Simulation summary

## MgHe2TiF6 (No. 225)
HSE06+BSE results
binding energy of the lowest zero-momentum exciton: 3.503 eV
lowest bright exciton energy: 4.730 eV
n(589 nm) with excitonic effects: 1.575